Calculated properties

According to MS0, tetragonal CaZrPt$_2$ (P4/mmm, tetragonal) has a volume of 20.2 Å³ per atom.
At the PBEsol+D3(BJ) level, tetragonal SrLi$_2$SiTe$_4$ (I-42m, tetragonal) (+0.8% biaxial strain in the (001) plane) shows a volume of 27.4 Å³ per atom.
At the PBEsol level, hexagonal LiTaO$_2$ (P6$_3$/mmc, hexagonal) shows a volume of 9.4 Å³ per atom.
At the PBEsol level, tetragonal Li$_2$Cu (P4/mmm, tetragonal) shows a volume of 14.1 Å³ per atom.